Relaxed structures from a DFT study of C on Si's site near the interface of SiO2 on 4H-SiC(1-100)

They can include metastable forms and reference structures, such as a clean host or a free molecule. Learned potentials proposed many of the starting structures, and made any amorphous part.

A periodic cell (C81H4O69Si111, charge +1, net moment 1 μB), relaxed in r2SCAN:
265
Lattice="12.3112 0 0 0 10.0772 0 -0.1149 0.7693 25.09" pbc="T T T"
C 4.628 7.178 0.137
Si 7.618 5.139 0.162
Si 4.531 5.261 0.162
C 7.784 7.049 0.182
C 1.496 7.174 0.237
H 3.048 10.024 0.18
Si 10.745 5.115 0.339
Si 1.484 5.282 0.311
C 10.741 7.011 0.347
Si 6.101 2.679 1.145
Si 3.032 2.773 1.118
C 9.151 4.528 1.126
C 6.08 4.564 1.051
Si 3.067 7.755 1.13
Si 6.164 7.768 1.073
Si 12.3 2.641 1.166
Si 9.188 2.683 1.236
C 12.302 4.53 1.176
C 3.04 4.668 1.185
Si 9.218 7.766 1.22
Si 12.291 7.761 1.188
C 3.054 9.621 1.203
C 6.18 9.644 1.167
C 9.202 9.645 1.188
C 12.241 9.633 1.2
Si 4.599 0.195 2.034
C 1.535 2.08 2.037
C 4.556 2.092 2.011
Si 1.508 0.187 2.052
Si 7.67 0.182 2.106
Si 10.733 0.181 2.111
C 7.639 2.075 2.081
C 10.749 2.074 2.083
Si 6.116 5.205 2.879
Si 9.183 5.2 2.919
C 3.064 7.129 2.919
C 6.157 7.106 2.861
C 12.288 7.093 2.943
Si 3.052 5.24 2.95
Si 12.286 5.192 2.953
C 9.214 7.098 2.95
Si 1.52 2.697 3.826
Si 4.576 2.699 3.808
Si 7.657 2.695 3.844
Si 10.747 2.694 3.848
C 1.517 4.588 3.847
C 4.592 4.591 3.813
C 7.65 4.585 3.81
C 10.731 4.583 3.824
Si 1.522 7.739 3.832
Si 4.607 7.744 3.797
Si 7.667 7.729 3.83
C 1.508 9.626 3.831
C 4.604 9.631 3.816
Si 10.757 7.726 3.853
C 7.677 9.614 3.861
C 10.744 9.613 3.866
Si -0.022 0.175 4.741
Si 3.055 0.175 4.717
Si 6.129 0.178 4.729
C -0.022 2.073 4.724
C 3.05 2.071 4.713
C 6.117 2.071 4.707
C 9.207 2.07 4.733
Si 9.211 0.173 4.755
Si 1.511 5.215 5.627
Si 4.595 5.216 5.595
Si 7.664 5.215 5.6
Si 10.741 5.214 5.61
C 1.519 7.11 5.615
C 4.605 7.113 5.583
C 7.675 7.108 5.602
C 10.753 7.105 5.621
Si -0.029 2.695 6.502
Si 3.048 2.694 6.49
Si 6.129 2.693 6.48
Si 9.214 2.695 6.511
C 3.058 4.585 6.507
C 6.126 4.582 6.482
C 9.209 4.584 6.499
C 12.273 4.585 6.511
Si -0.022 7.731 6.519
Si 3.065 7.73 6.5
Si 6.138 7.735 6.492
Si 9.215 7.734 6.509
C -0.022 9.619 6.516
C 3.054 9.619 6.497
C 6.137 9.622 6.501
C 9.221 9.622 6.524
C 1.503 2.067 7.378
C 4.593 2.066 7.351
C 7.67 2.07 7.374
C 10.756 2.077 7.417
Si 1.515 10.249 7.402
Si 4.593 10.248 7.384
Si 7.678 10.254 7.396
Si 10.761 10.255 7.422
Si 3.06 5.21 8.299
Si 6.128 5.213 8.256
Si 9.214 5.218 8.284
Si 12.268 5.213 8.3
C -0.027 7.106 8.303
C 3.07 7.104 8.288
C 6.151 7.106 8.262
C 9.22 7.11 8.284
Si 4.597 2.691 9.108
Si 7.67 2.698 9.146
C 7.661 4.585 9.125
Si 1.493 2.683 9.152
Si 10.761 2.7 9.21
C 1.495 4.573 9.167
C 4.613 4.58 9.19
C 10.732 4.591 9.234
Si 1.523 7.727 9.181
Si 4.629 7.719 9.17
Si 7.684 7.738 9.171
Si 10.743 7.736 9.202
C 1.513 9.613 9.185
C 4.601 9.603 9.157
C 7.69 9.624 9.169
C 10.771 9.626 9.204
C 3.057 2.029 9.943
C 6.118 2.059 9.986
C 9.203 2.071 10.049
Si 6.137 10.251 10.027
C -0.006 2.08 10.137
Si 3.062 10.21 10.058
Si -0.005 10.253 10.126
Si 9.229 10.264 10.074
Si 1.489 5.218 10.938
Si 7.651 5.227 10.876
Si 4.648 5.206 11.009
Si 10.728 5.243 11.045
C 1.53 7.109 10.96
C 4.675 7.1 10.959
C 7.694 7.123 10.953
C 10.728 7.135 11.005
Si 3.035 2.674 11.643
Si 6.072 2.67 11.738
Si 9.22 2.676 11.822
C 3.032 4.565 11.769
C 9.118 4.554 11.82
Si -0.02 7.743 11.843
Si 3.12 7.681 11.815
C 6.152 9.662 11.796
C 6.21 4.541 11.893
C -0.034 4.627 11.947
Si 6.192 7.786 11.861
Si 9.198 7.805 11.882
C 3.078 9.55 11.858
C 0.004 9.604 11.932
C 9.239 9.684 11.861
Si -0.005 2.733 11.956
C 4.526 2.073 12.612
C 1.62 2.014 12.706
C 7.607 2.106 12.672
C 10.739 2.07 12.744
Si 4.607 10.259 12.699
Si 7.667 10.312 12.706
Si 1.578 10.176 12.809
Si 10.783 10.276 12.824
O 8.694 4.928 13.189
O 3.3 6.904 13.263
O 12.228 7.077 13.339
Si 2.985 5.319 13.475
O 6.432 7.464 13.485
O 9.025 7.539 13.509
Si 7.144 4.45 13.577
Si 0.08 5.481 13.638
H 10.677 2.46 13.77
O 7.319 2.824 13.911
O 2.138 2.534 13.977
Si 3.786 2.775 14.137
H 4.659 9.819 14.107
O 1.562 5.234 14.227
O 7.647 9.692 14.214
O 4.027 4.402 14.328
Si 7.715 8.062 14.349
O 1.758 9.71 14.364
O 10.888 9.833 14.398
O 11.349 5.023 14.776
O 6.652 5.092 14.945
O 4.225 2.113 15.513
O 2.621 8.005 15.631
C 1.752 9.095 15.629
O 7.769 7.773 15.932
O 0.472 8.609 15.893
Si 11.333 9.393 15.898
Si 11.186 4.608 16.33
O 4.901 6.526 16.251
O 10.968 3.003 16.407
Si 5.949 5.271 16.398
O 10.143 8.54 16.578
O 2.11 10.078 16.563
Si 3.842 7.663 16.697
O 11.53 0.554 16.888
Si 4.048 2.926 16.908
O 9.854 5.3 16.906
O 2.782 3.937 16.975
O 5.304 3.917 17.019
O 4.497 9.143 16.997
O 0.239 4.923 17.192
Si 8.661 8.313 17.216
O 7.158 5.483 17.421
Si 11.66 2.009 17.482
Si 3.392 10.205 17.605
O 0.886 2.435 17.735
Si 1.411 3.968 17.819
O 3.89 1.647 17.902
O 7.898 9.615 17.886
Si 8.659 5.522 17.98
O 3.171 7.165 18.095
O 8.791 7.122 18.344
O 10.974 2.163 18.93
O 8.784 4.331 19.092
O 3.001 9.614 19.069
O 1.765 4.375 19.345
Si 8.034 10.184 19.436
Si 3.255 8.053 19.456
O 9.604 9.795 19.618
O 7.867 1.76 19.739
O 4.752 7.857 20.047
Si 8.504 3.232 20.28
O 2.069 7.597 20.434
O 11.69 8.183 20.358
O 7.005 9.286 20.376
Si 11.238 2.188 20.529
Si 10.673 9.398 20.749
Si 1.179 4.356 20.854
O 0.162 3.109 21
Si 6.058 8.073 20.975
O 11.513 0.676 21.062
O 9.853 2.813 21.086
O 0.366 5.751 21.072
Si 0.603 7.353 21.061
O 6.858 6.663 21.183
O 7.723 4.171 21.402
O 2.415 4.146 21.925
O 9.667 8.995 21.95
Si 7.734 5.642 22.11
O 9.177 6.433 22.303
O 5.472 8.358 22.457
O 0.616 7.901 22.576
Si 9.342 7.881 23.029
O 2.941 8.959 23.115
Si 2.732 4.496 23.473
Si 1.413 8.789 23.64
Si 4.486 8.92 23.584
O 4.086 5.406 23.745
O 7.279 5.475 23.682
O 0.776 10.301 23.694
O 4.977 10.481 23.741
O 7.654 0.885 23.866
O 10.5 0.856 23.9
O 1.452 5.412 23.904
O 7.989 8.247 23.916
H 10.684 5.478 24.014
O 10.601 8.113 24.051
Si 11.99 1.035 24.568
Si 6.178 1.107 24.558
Si 9.076 1.198 24.603
O 2.854 3.254 24.561
O -0.093 2.653 24.774
O 5.967 2.715 24.755
O 9.084 2.817 24.823

A periodic cell (C81H4O69Si111, charge -2), relaxed in r2SCAN:
265
Lattice="12.3112 0 0 0 10.0772 0 -0.1149 0.7693 25.09" pbc="T T T"
C 4.599 7.202 0.149
Si 7.62 5.171 0.175
Si 4.522 5.29 0.18
C 7.759 7.077 0.192
C 1.481 7.187 0.228
H 3.02 10.04 0.171
Si 1.472 5.296 0.311
Si 10.74 5.148 0.354
C 10.739 7.04 0.374
C 6.069 4.588 1.049
Si 6.154 7.783 1.048
Si 6.084 2.704 1.139
Si 3.018 2.792 1.133
C 9.142 4.549 1.127
Si 3.045 7.772 1.123
Si 9.172 2.705 1.224
Si 12.284 2.656 1.157
C 12.292 4.542 1.174
C 3.025 4.687 1.187
Si 9.204 7.766 1.194
Si 12.275 7.766 1.184
C 3.029 9.641 1.195
C 12.222 9.644 1.191
C 6.154 9.667 1.158
C 9.178 9.662 1.178
Si 1.485 0.203 2.045
Si 4.577 0.214 2.024
C 1.515 2.097 2.032
C 4.54 2.113 2.007
Si 7.648 0.201 2.091
Si 10.709 0.195 2.095
C 7.62 2.097 2.066
C 10.73 2.09 2.068
C 6.13 7.13 2.848
Si 6.093 5.23 2.876
Si 9.162 5.224 2.915
C 9.187 7.121 2.944
C 12.269 7.113 2.942
C 3.033 7.152 2.913
Si 12.265 5.211 2.951
Si 3.026 5.263 2.951
Si 1.492 2.719 3.821
Si 4.55 2.723 3.804
Si 7.63 2.72 3.831
Si 10.721 2.717 3.834
C 1.491 4.609 3.841
C 4.565 4.615 3.803
C 7.626 4.608 3.797
C 10.706 4.604 3.811
Si 7.641 7.749 3.813
Si 10.726 7.745 3.838
Si 1.493 7.759 3.83
Si 4.579 7.765 3.786
C 1.478 9.648 3.821
C 7.643 9.638 3.844
C 10.713 9.635 3.85
C 4.571 9.654 3.802
Si 3.023 0.198 4.708
Si 6.095 0.201 4.714
Si 9.177 0.197 4.735
Si 12.256 0.199 4.726
C 3.021 2.094 4.699
C 6.089 2.095 4.689
C 9.177 2.095 4.713
C 12.258 2.096 4.706
Si 1.476 5.24 5.624
Si 4.557 5.241 5.59
Si 7.629 5.242 5.588
Si 10.707 5.241 5.598
C 1.481 7.135 5.606
C 4.564 7.139 5.569
C 7.632 7.135 5.585
C 10.714 7.133 5.605
Si 3.009 2.721 6.481
Si 6.088 2.722 6.465
Si 9.177 2.725 6.496
Si 12.245 2.726 6.488
C 3.02 4.612 6.494
C 6.093 4.609 6.454
C 9.173 4.614 6.481
C 12.232 4.614 6.49
Si 3.024 7.755 6.497
Si 6.094 7.761 6.481
Si 9.171 7.761 6.491
Si 12.249 7.759 6.509
C 3.01 9.645 6.482
C 6.089 9.649 6.481
C 12.246 9.648 6.494
C 9.174 9.651 6.497
C 4.553 2.093 7.329
C 7.628 2.1 7.347
C 1.46 2.097 7.355
C 10.716 2.11 7.392
Si 1.47 10.279 7.39
Si 4.544 10.276 7.377
Si 7.627 10.284 7.373
Si 10.713 10.288 7.394
Si 6.078 5.24 8.237
C 6.095 7.135 8.243
Si 3.015 5.232 8.305
Si 9.171 5.249 8.275
Si 12.227 5.243 8.29
C 3.018 7.131 8.276
C 9.166 7.143 8.259
C 12.233 7.138 8.283
Si 1.452 2.727 9.139
Si 4.54 2.729 9.096
Si 7.615 2.733 9.123
C 1.434 4.614 9.145
C 7.616 4.619 9.094
Si 7.624 7.771 9.148
C 4.538 9.627 9.142
C 7.622 9.657 9.135
Si 10.718 2.741 9.195
C 4.584 4.616 9.153
C 10.691 4.629 9.219
Si 4.57 7.741 9.172
Si 1.471 7.753 9.177
Si 10.689 7.772 9.174
C 1.448 9.64 9.161
C 10.704 9.664 9.16
C 3 2.041 9.906
C 6.068 2.092 9.956
C 9.151 2.11 10.006
Si 2.993 10.249 10.048
Si 6.068 10.286 10.011
Si 9.158 10.305 10.027
C 12.257 2.126 10.113
Si 12.235 10.299 10.083
Si 7.592 5.264 10.85
C 7.626 7.165 10.922
Si 1.505 5.237 10.974
Si 4.549 5.217 11.031
Si 10.697 5.283 11.046
C 1.473 7.146 10.952
C 4.6 7.13 10.954
C 10.666 7.176 10.967
Si 2.983 2.751 11.608
C 3.004 4.55 11.646
Si 6.006 2.709 11.717
Si 9.154 2.728 11.78
C 9.075 4.605 11.773
Si 3.051 7.727 11.821
Si 6.112 7.823 11.836
Si 9.132 7.85 11.835
Si 12.225 7.788 11.8
C 6.064 9.699 11.775
C 9.146 9.728 11.8
C 6.168 4.579 11.858
C 2.981 9.603 11.85
C 12.199 9.657 11.859
Si -0.036 2.793 11.953
C 12.251 4.684 11.969
C 4.462 2.135 12.57
C 7.558 2.143 12.622
C 1.57 2.063 12.707
C 10.68 2.142 12.678
Si 4.513 10.33 12.694
Si 7.58 10.356 12.664
Si 10.667 10.357 12.738
Si 1.44 10.23 12.762
O 8.649 4.973 13.15
O 3.257 7.117 13.307
O 12.134 7.128 13.297
Si 7.098 4.477 13.527
O 6.375 7.493 13.454
O 8.971 7.591 13.461
H 10.598 2.503 13.713
Si 0.119 5.557 13.656
O 7.28 2.862 13.877
O 2.098 2.572 13.989
Si 3.737 2.921 14.096
H 4.563 9.868 14.094
O 7.572 9.728 14.172
O 3.978 4.519 14.298
O 1.575 5.417 14.299
Si 7.657 8.101 14.302
O 1.26 9.584 14.259
O 10.596 10.003 14.338
Si 3.106 5.894 14.364
O 6.566 5.141 14.875
O 11.464 5.112 14.888
O 4.439 2.222 15.346
C 0.625 8.851 15.252
O 3.591 6.553 15.73
O 1.133 7.884 15.735
Si 11.218 9.518 15.756
O 7.757 7.787 15.876
Si 11.677 4.632 16.421
O 11.281 3.058 16.458
Si 6.511 4.957 16.489
O 10.119 8.595 16.527
O 2.602 10.39 16.488
O 11.566 0.56 16.854
Si 4.577 2.605 16.901
O 8.079 4.904 16.868
O 4.741 8.711 16.934
O 5.881 3.575 17.027
O 0.878 4.761 17.019
Si 4.393 7.131 16.975
O 5.747 6.224 17.139
Si 8.649 8.271 17.166
O 3.325 3.575 17.311
O 10.646 5.401 17.406
Si 3.762 10.011 17.419
Si 11.874 1.975 17.505
O 4.773 1.248 17.744
O 1.092 2.31 17.863
Si 1.839 3.745 17.869
O 7.917 9.542 17.929
Si 9.128 5.413 17.959
O 8.788 7.006 18.214
O 3.425 6.904 18.27
O 11.111 2.125 18.93
O 3.323 9.513 18.956
O 8.981 4.345 19.193
O 1.962 4.275 19.399
Si 3.41 8.001 19.458
Si 8.089 10.162 19.453
O 9.667 9.781 19.615
O 7.963 1.75 19.758
O 4.842 7.787 20.2
Si 8.628 3.209 20.314
O 11.737 8.14 20.327
O 2.134 7.679 20.403
O 7.089 9.285 20.447
Si 11.35 2.144 20.526
Si 10.74 9.365 20.735
Si 1.286 4.321 20.846
O 0.249 3.089 21.021
O 0.495 5.737 21.013
Si 0.691 7.351 21.013
O 9.962 2.741 21.115
Si 6.15 8.069 21.064
O 11.61 10.703 21.057
O 6.964 6.666 21.253
O 7.839 4.148 21.44
O 9.733 8.965 21.936
O 2.48 4.122 21.964
Si 7.833 5.625 22.15
O 9.269 6.414 22.355
O 0.662 7.885 22.538
O 5.555 8.371 22.549
Si 9.407 7.887 23.057
O 2.946 8.971 23.112
Si 2.749 4.506 23.5
Si 1.409 8.786 23.625
Si 4.487 8.934 23.599
O 7.33 5.457 23.704
O 0.759 10.298 23.683
O 4.948 10.511 23.739
O 4.094 5.424 23.764
O 7.631 0.907 23.86
O 10.481 0.87 23.892
O 1.456 5.415 23.907
O 8.033 8.251 23.897
H 10.684 5.495 24.037
O 10.681 8.12 24.046
Si 11.974 1.035 24.561
Si 6.155 1.129 24.555
Si 9.056 1.211 24.6
O 2.859 3.262 24.579
O 5.946 2.74 24.747
O -0.103 2.656 24.765
O 9.067 2.833 24.812

A periodic cell (C81H4O69Si111), relaxed in HSE06:
265
Lattice="12.3112 0 0 0 10.0772 0 -0.1149 0.7693 25.09" pbc="T T T"
Si 7.62 5.154 0.188
Si 4.529 5.263 0.183
C 7.766 7.06 0.215
C 4.619 7.179 0.153
H 3.045 10.018 0.198
Si 1.481 5.281 0.335
C 1.496 7.171 0.256
Si 10.748 5.13 0.371
C 10.743 7.022 0.378
Si 3.03 2.772 1.135
C 9.149 4.528 1.143
C 6.077 4.562 1.064
Si 3.067 7.748 1.141
Si 6.17 7.755 1.072
Si 12.299 2.636 1.185
Si 6.101 2.677 1.162
C 12.301 4.522 1.195
C 3.038 4.665 1.2
Si 9.218 7.741 1.218
Si 12.284 7.746 1.197
C 3.051 9.616 1.22
C 6.174 9.639 1.187
C 9.197 9.638 1.211
C 12.24 9.625 1.222
Si 9.188 2.683 1.254
Si 4.599 0.189 2.046
C 4.553 2.088 2.022
Si 1.507 0.179 2.065
Si 7.67 0.174 2.118
Si 10.729 0.172 2.123
C 1.535 2.073 2.05
C 7.637 2.071 2.092
C 10.747 2.067 2.097
Si 6.115 5.202 2.889
Si 9.182 5.197 2.931
C 3.062 7.124 2.931
C 6.153 7.101 2.87
Si 3.051 5.236 2.964
Si 12.286 5.186 2.966
C 9.213 7.093 2.968
C 12.29 7.087 2.958
Si 1.519 2.691 3.834
Si 4.575 2.694 3.815
C 4.59 4.585 3.821
C 7.647 4.579 3.819
C 10.73 4.576 3.833
Si 1.52 7.731 3.838
Si 4.61 7.736 3.8
Si 7.668 7.719 3.83
C 1.507 9.619 3.843
C 4.601 9.625 3.826
Si 7.656 2.691 3.85
Si 10.747 2.688 3.856
C 1.516 4.582 3.858
Si 10.754 7.716 3.854
C 7.674 9.608 3.872
C 10.742 9.605 3.877
Si 3.054 0.168 4.72
Si 6.128 0.171 4.731
Si 12.287 0.168 4.743
C 3.049 2.064 4.718
C 6.115 2.065 4.709
C 9.205 2.064 4.737
C 12.288 2.066 4.728
Si 9.21 0.166 4.756
Si 1.511 5.21 5.632
Si 4.594 5.21 5.599
Si 7.663 5.21 5.603
Si 10.74 5.209 5.612
C 1.519 7.104 5.622
C 4.604 7.107 5.588
C 7.673 7.102 5.606
C 10.753 7.099 5.626
Si -0.03 2.689 6.501
Si 3.047 2.687 6.489
Si 6.128 2.687 6.477
Si 9.214 2.689 6.51
C 3.058 4.579 6.51
C 6.124 4.575 6.482
C 9.208 4.579 6.498
C 12.272 4.579 6.512
Si -0.023 7.724 6.518
Si 3.065 7.724 6.499
Si 6.138 7.728 6.49
Si 9.214 7.727 6.506
C -0.023 9.613 6.518
C 3.052 9.613 6.5
C 6.135 9.616 6.503
C 9.22 9.615 6.525
C 4.592 2.06 7.345
C 1.501 2.061 7.374
C 7.668 2.064 7.369
C 10.755 2.071 7.414
Si 1.514 10.243 7.397
Si 4.592 10.242 7.379
Si 7.677 10.247 7.39
Si 10.76 10.249 7.417
Si 3.059 5.204 8.297
Si 6.127 5.207 8.251
Si 9.213 5.211 8.279
Si 12.266 5.207 8.296
C -0.028 7.1 8.301
C 3.069 7.098 8.287
C 6.15 7.1 8.26
C 9.219 7.104 8.281
Si 1.492 2.676 9.143
Si 4.597 2.684 9.098
Si 7.669 2.692 9.136
C 7.66 4.579 9.114
C 4.599 9.597 9.149
Si 10.759 2.695 9.204
C 1.494 4.567 9.16
C 4.612 4.574 9.183
C 10.732 4.587 9.228
Si 1.521 7.721 9.173
Si 4.629 7.713 9.163
Si 7.683 7.732 9.163
Si 10.742 7.731 9.195
C 1.511 9.607 9.18
C 7.689 9.618 9.161
C 10.771 9.621 9.198
C 3.056 2.022 9.927
C 6.117 2.053 9.972
C 9.201 2.067 10.036
Si 3.062 10.203 10.045
Si 6.137 10.246 10.011
C -0.007 2.075 10.126
Si -0.005 10.248 10.117
Si 9.228 10.261 10.06
Si 1.485 5.212 10.926
Si 7.652 5.219 10.862
C 4.677 7.094 10.95
C 7.693 7.118 10.944
Si 4.651 5.199 10.996
Si 10.721 5.237 11.036
C 1.529 7.103 10.951
C 10.726 7.132 10.996
Si 3.033 2.665 11.623
Si 6.077 2.662 11.722
C 3.031 4.558 11.75
Si 9.214 2.673 11.81
C 9.12 4.553 11.808
Si -0.022 7.737 11.828
Si 3.121 7.674 11.798
Si 6.195 7.786 11.847
C 3.078 9.544 11.845
C 6.151 9.66 11.777
C 9.238 9.684 11.848
Si -0.003 2.725 11.941
C 6.209 4.535 11.874
C -0.036 4.622 11.935
Si 9.194 7.807 11.867
C 0.006 9.6 11.924
C 4.524 2.07 12.591
C 1.621 2.013 12.69
C 7.608 2.11 12.651
C 10.741 2.07 12.723
Si 4.609 10.259 12.674
Si 7.663 10.32 12.678
Si 1.584 10.175 12.792
Si 10.782 10.277 12.806
O 8.686 4.928 13.161
O 3.297 6.895 13.244
O 12.223 7.068 13.322
Si 2.982 5.312 13.448
O 6.434 7.482 13.473
O 9.02 7.551 13.494
Si 7.146 4.436 13.55
Si 0.081 5.476 13.621
H 10.679 2.455 13.749
O 2.138 2.54 13.943
O 7.31 2.82 13.888
Si 3.781 2.777 14.109
H 4.665 9.826 14.084
O 1.563 5.233 14.204
O 7.645 9.71 14.189
O 4.019 4.4 14.307
Si 7.716 8.084 14.328
O 1.776 9.71 14.351
O 10.889 9.843 14.385
O 11.369 5.028 14.782
O 6.644 5.094 14.91
O 4.209 2.122 15.491
O 2.619 8.013 15.626
C 1.762 9.107 15.609
O 7.781 7.812 15.915
O 0.482 8.637 15.876
Si 11.34 9.412 15.882
O 4.901 6.524 16.24
Si 11.207 4.616 16.334
O 10.983 3.016 16.416
Si 5.955 5.271 16.363
O 2.129 10.08 16.54
O 10.152 8.569 16.579
Si 3.845 7.665 16.68
O 11.542 0.574 16.868
Si 4.059 2.929 16.889
O 9.88 5.305 16.917
O 2.797 3.937 16.997
O 5.316 3.917 16.989
O 4.508 9.141 16.969
O 0.258 4.925 17.2
Si 8.667 8.334 17.206
O 7.171 5.485 17.375
Si 11.671 2.017 17.484
Si 3.411 10.205 17.577
O 0.895 2.441 17.739
Si 1.425 3.968 17.834
O 3.92 1.642 17.874
O 7.911 9.628 17.899
Si 8.66 5.529 17.961
O 3.185 7.177 18.084
O 8.787 7.128 18.316
O 10.99 2.158 18.931
O 3.023 9.625 19.042
O 8.758 4.342 19.077
O 1.771 4.369 19.36
Si 3.265 8.067 19.442
Si 8.027 10.196 19.453
O 7.858 1.775 19.748
O 9.59 9.805 19.656
O 4.754 7.863 20.041
Si 8.489 3.257 20.28
O 2.063 7.629 20.405
O 11.692 8.213 20.384
O 6.987 9.301 20.379
Si 11.232 2.204 20.531
Si 10.661 9.412 20.787
Si 1.18 4.369 20.867
O 0.15 3.132 21.002
Si 6.046 8.086 20.99
O 11.493 0.7 21.081
O 9.848 2.845 21.065
O 0.383 5.774 21.059
Si 0.614 7.378 21.064
O 6.848 6.682 21.208
O 7.723 4.202 21.4
O 2.404 4.155 21.947
O 9.665 8.998 21.981
Si 7.734 5.667 22.136
O 9.171 6.453 22.32
O 5.436 8.376 22.453
O 0.656 7.903 22.578
Si 9.343 7.892 23.078
O 2.935 8.993 23.149
Si 2.725 4.502 23.499
Si 4.479 8.929 23.61
O 7.285 5.483 23.704
Si 1.411 8.792 23.669
O 0.759 10.296 23.715
O 4.078 5.408 23.765
O 4.987 10.482 23.762
O 7.655 0.89 23.895
O 10.494 0.855 23.932
O 1.446 5.412 23.927
O 7.978 8.238 23.932
H 10.677 5.487 24.047
O 10.623 8.083 24.06
Si 11.982 1.028 24.599
Si 6.182 1.105 24.586
Si 9.074 1.195 24.639
O 2.85 3.258 24.577
O -0.094 2.643 24.797
O 5.965 2.711 24.776
O 9.085 2.814 24.845
